First-principles data

formula & space group & method & remark & ΔH$_{mix}$ relative to Pb$_{2}$SnSSe$_{2}$ (I4mm) and Ge$_{2}$SnSSe$_{2}$ (I4mm) [meV/atom] \\
\hline
PbGeSnSSe2 & Amm2 & DFT (PBEsol) & doubtful: the cell and its end members may not have kept one structure & 21.54 \\